First-principles data

Q: What does WC give for AuZn2 (Fm-3m, #225)?
A: The density of states within about 0.2 eV of the Fermi energy is 0.359 states/eV per atom and the Fermi velocity averaged over the Fermi surface is 11.42 10⁵ m/s.

Task: estimate the r2SCAN+SOC result for AuIn2Sn (P-6m2).
Answer: density of states within about 0.2 eV of the Fermi energy 0.442 states/eV per atom